First-principles data

| compound | system | method | remark | nuclear quadrupole coupling constant C_Q of ⁷¹Ga [MHz] |
|---|---|---|---|---|
| non-crystalline InGaZnO4 formed by cooling at 270 kelvin per picosecond | Ga atom (bonded to 5 O at 1.86 to 2.18 Å), no defects, quench #5 | HSE06 on r2SCAN geometries | such values missed their lab check; a learned potential made the glass | 25.7 |